Simulation summary

- Sr-deficient perovskite SrTiO3 with 1 Sr-site vacancy and 2 Sr-site La per 4 f.u., lowest arrangement found, stress-free, space group Amm2, pseudocubic axes a ≤ b ≤ c: LDA (remark: the same calculation in r2SCAN+rVV10 missed its lab check; the cell is polar, so this may be a frozen ferroelectric's response; omits the quantum motion that keeps real SrTiO3 non-polar) a-axis soft-mode frequency 40 cm⁻¹, frequency of the b-polarised soft phonon 74 cm⁻¹, soft-mode frequency along the c axis 56 cm⁻¹, relative contribution of the soft mode to the lattice dielectric constant along a 0.46, relative weight of the soft mode in the phonon part of the permittivity (E ∥ b) 0.14, c-axis soft-mode contribution normalized to the c-axis ionic dielectric constant 0.19